Computed values

r2SCAN on r2SCAN+rVV10 geometries run on non-crystalline LaAlO3, reaction La-O + H2O → La-OH + H-O of one molecule with one La-O bond, a single bond of length 2.5 Å selected for low TS energy, target La bound to 6 O, departing O bound to 1 Al plus 3 La at 91°, 111° and 141° from the bond (remark: the same calculation in r2SCAN+rVV10 missed its lab check on reaction energies; a learned potential made the glass; other bonds change too; the search is unsure in glasses with a metal; the attacked bond doesn't fully break) finished: reaction energy (from the free gas and the empty glass, negative if favourable) = -1.16 eV
RPBE//rev-vdW-DF2 run on CH3C(CH)CH* dissociation into CH3CCH* and CH* on Mo(110) (remark: not checked against measurements) finished: reaction energy (each species adsorbed separately) = -1.12 eV
RPBE//rev-vdW-DF2 run on CHCHC(O)CHC* + O* -> CCHC(O)CHC* + OH* on Ru (0001) (remark: not checked against measurements) finished: reaction energy (each species adsorbed separately) = 0.40 eV
r2SCAN+rVV10 run on amorphous SiO2 with 4.1 OH per nm², reaction O-H* + hexyne → O-(hexyne·H)* (hexyne = 3-hexyne), 1.45 nm² cell (remark: not checked against measurements; one patch of a glass that a learned potential made; the slab has a lower form) finished: reaction energy (from the separated reactants to the adsorbed products, with the surface annealed) = -1.53 eV
RPBE//rev-vdW-DF2 run on dissociation of adsorbed CHCH2CHC into adsorbed CCH2CHC and H on Rh(211) (remark: not checked against measurements) finished: reaction energy (each species adsorbed separately) = -0.20 eV
rev-vdW-DF2 run on cyclo[CH(CH2CH3)CH2CH2CH2CH2]* → cyclo[C(CH2CH3)CH2CH2CH2CH2]* + H* on Ir(111) (remark: not checked against measurements) finished: reaction energy (each species adsorbed separately) = 0.13 eV
rev-vdW-DF2//r2SCAN+rVV10 run on beta-Si3N4 (0001) with 6.0 OH and 6.0 NH groups per nm², reaction O-H* + Hf(MeCp)2Me(OMe) → O-Hf(MeCp)2(OMe)* + CH4 (Hf(MeCp)2Me(OMe) = methoxo(methyl)bis(methylcyclopentadienyl)hafnium), lateral cell area: 1.50 nm² (remark: not checked against measurements; the slab has a lower form) finished: reaction energy (from the separated reactants to the adsorbed products) = -2.34 eV, reaction energy (from the separated reactants to the separated products) = -2.17 eV, reaction energy (from the separated reactants to the separated products, with the surface annealed) = -2.24 eV, desorption energy of the gaseous product = 0.17 eV
optB88-vdW//rev-vdW-DF2 run on the reaction Ti(HN(CH3)2)(N(CH3)2)(NH)* → Ti(N(CH3)2)(NH)* + HN(CH3)2* on N/Ti-terminated TiN(100) (remark: this method puts whole depositions too far uphill) finished: reaction energy (each species adsorbed separately) = 0.10 eV
r2SCAN+rVV10//rev-vdW-DF2 run on the reaction SiHOH* → OH* + SiH* on Si-terminated tetragonal WSi2(112) (remark: not checked against measurements) finished: reaction energy (each species adsorbed separately) = -0.36 eV